CH₃C(O)CHC(O)O(ads) → CH₃C(CH)O(ads) + CO₂(ads) on Cu(111) by rev-vdW-DF2 (remark: this method missed its lab check) → activation energy from the adsorbed reactant 0.76 eV
reaction Ti(C2H5)CpCl2* → Ti(C2H4)CpCl2* + H* on Al-terminated Al3Ti(110) by r²SCAN+rVV10//rev-vdW-DF2 (remark: this method puts whole depositions too far uphill; a bond is so stretched that an adsorbate may be little more than its pieces) → ΔE_rxn (species adsorbed separately) 0.49 eV
reaction IrO(EtCp)* → Ir(EtCp)* + O* on Ir(211) by rev-vdW-DF2 → Ir–O distance in the transition state, breaking bond 2.45 angstrom, rigid-slab imaginary frequency at the first-order saddle point, given as a positive number 167 cm⁻¹, net atomic Bader charges summed over the adsorbate in the transition state -0.66 e, ZPE correction to the forward barrier -0.03 eV
wurtzite Al₀.₆₇Sc₀.₃₃N with 8.33% B on the cation sublattice, (0001) film, equibiaxial strain -2%, one SQS realization, cell contents Al₂₈Sc₁₆B₄N₄₈ by DFT (LDA) (remark: not checked against measurements) → clamped static relative permittivity perpendicular to the c axis 10.53, low-frequency dielectric constant for E ∥ c, clamped cell 16.57
gaseous SnH2I, name: dihydridoiodotin by binary-encounter-Bethe (BEB) theory on Hartree-Fock orbitals with an ωB97M-V threshold (remark: not checked against measurements) → maximum total ionisation cross section by electron impact 10.5 Å², electron energy at the peak of the ionisation cross section 52 eV
the gas-phase reaction GeEtCl3 → GeEtCl2 + Cl by CCSD(T)//PBE0-D3(BJ) → bond dissociation enthalpy (BDE) at 298 K 391.5 kJ mol⁻¹
elementary step CH₃CCHCCH* → CH₂CCHCCH* + H* at the Co/Si-terminated (100) surface of CoSi by optB88-vdW//rev-vdW-DF2 (remark: not checked against measurements) → ΔE_rxn (species adsorbed separately) 0.54 eV
CH3CH(CH3)NCHCH3 adsorbed on Al/Ni-terminated NiAl(110) by r²SCAN+rVV10//rev-vdW-DF2 (remark: the same calculation in rev-vdW-DF2 missed its lab check on binding energies) → adsorption Gibbs free energy ΔG_ads(T, p) at T = 200 °C and p = 10 Pa, harmonic approximation 0.23 eV, adsorption Gibbs free energy ΔG_ads(T, p) at T = 300 °C and p = 10 Pa, harmonic approximation 0.50 eV, adsorption Gibbs free energy ΔG_ads(T, p) at T = 400 °C and p = 10 Pa, harmonic approximation 0.76 eV
C replacing Si at the coincidence heterointerface of the tetragonal polymorph of WSi₂, (110) face, and the Ti-terminated (111) face of TiN, one solute per 0.71 nm² of interface, lattice-matched at 4:9 surface cells with a 0.2° twist, mismatch strain of 1.2% and 0.4% taken up by TiN by DFT-PBEsol (remark: not checked against measurements; an idealized interface, with no sites tried inside the TiN; the solute relaxes over 1 Å off that site) → ΔE_seg for the lowest-energy segregation site, bulk WSi₂ substitutional reference (negative = attractive) -1.75 eV
90° head-to-tail DW on (011) in o-ZrO₂ (Pca2_1), a twin that exchanges b and c, by the operation (-a,c,b) by HSE06 on r²SCAN+rVV10 geometries (remark: not checked against measurements) → calculated VBM–CBM gap (of a single domain, on the supercell's k-mesh) 5.53 eV, calculated VBM–CBM gap (with the walls, on the supercell's k-mesh) 5.14 eV, valence-band offset relative to a single domain 0.10 eV, change in conduction band minimum from the single-domain value -0.29 eV, size of the potential step across the wall 0.37 eV
α-cristobalite SiO2(101) with 4.9 F per nm², recoil ejection of O from the surface, kick 25° from the outward normal at a random open azimuth to the O atom, which has 2 O-Si bonds to the surface and lies 1.42 Å below the highest atom, 1.63 nm² cell at 0 K, one trajectory after a recoil of 14.03 eV by r²SCAN molecular dynamics → restoring force F acting on the recoiling O atom at 5.02 fs 5.29 eV/Å, restoring force F acting on the recoiling O atom at 10.07 fs 7.65 eV/Å, restoring force F acting on the recoiling O atom at 16.63 fs 3.96 eV/Å, restoring force F acting on the recoiling O atom at 24.85 fs 1.74 eV/Å, restoring force F acting on the recoiling O atom at 34.47 fs 1.02 eV/Å, restoring force F acting on the recoiling O atom at 45.4 fs 0.50 eV/Å
a-Al₂O₃ slab with 7.2 surface OH per nm², reaction O-H* + WCl5 → O-WCl4* + HCl, 1.11 nm² supercell, gas pressure 10 Pa by transition-state theory on optB88-vdW//r²SCAN+rVV10 (remark: r2SCAN+rVV10 missed its lab check on sticking probabilities; a lower path may exist; includes a surface proton's move; one patch of a glass that a learned potential made; the adsorbed molecule has a nearly broken bond; the slab has a lower form; with estimated vibrations) → common logarithm of the net per-site reaction rate in s⁻¹ at 150 °C, competition from other reactions ignored 4.0, common logarithm of the net per-site reaction rate in s⁻¹ at 250 °C, competition from other reactions ignored 4.1, common logarithm of the net per-site reaction rate in s⁻¹ at 350 °C, competition from other reactions ignored 4.0, common logarithm of the net per-site reaction rate in s⁻¹ at 450 °C, competition from other reactions ignored 4.0
Mo(110) with half a monolayer of O adsorbed at three-fold hollows in a (2×1) pattern, Si atom (bonded to 3 H and N; Si-N 1.73 Å; one of 2 alike) of intact adsorbed trisilylamine, surface coverage 0.89 nm⁻² by PBEsol ΔSCF on r²SCAN+rVV10 geometries (remark: not checked against measurements; at best metastable, as a reacted form is lower) → ΔBE(Si 2p3/2) vs. Si bonded to 3 H and N in SiH₃(NSi₂H₆)(g) (adsorbate-free surface work function added) -1.02 eV
gas-phase abstraction Ir(EtCp)(cod) + CH3 → Ir(cyclo[C(CH2CH2)CHCHCHCH])(cod) + CH4, cod: 1,5-cyclooctadiene by ωB97X-D3(BJ) → reaction entropy ΔS_r (298 K, 1 bar) -1.2 J/(mol K), ZPE contribution to the enthalpy of reaction 0.3 kJ mol⁻¹
one aluminum atom substituting for nickel in the uppermost plane of the nickel-terminated (100) face of delta-Ni₂Si, indices refer to a cell with b < a < c by r²SCAN+rVV10 on rescaled rev-vdW-DF2 geometries (remark: the same calculation in rev-vdW-DF2 missed its lab check on pure metals; the clean slab may be magnetic) → incorporation energy of Al in place of Ni with respect to crystalline Al and ferromagnetic crystalline Ni -0.39 eV
gas-phase reaction Se(NHMe)2 → SeH(NHMe) + HN=CH2 by PBE0-D3(BJ) (remark: not checked against measurements) → single-step enthalpy barrier at 298 K 194.2 kJ mol⁻¹, ΔS^‡ for one step at 298 K, 1 bar 2 J/(mol K)